DFT results

- Sc$_{5}$HfRu$_{6}$ [Immm, #71]: DFT (r2SCAN) maximum ρλ over the transport axes 9.26 ×10⁻¹⁶ Ω m²
- La3AgGa3 [C2/m]: DFT (r2SCAN) maximum ρλ over the transport axes 66.5 ×10⁻¹⁶ Ω m²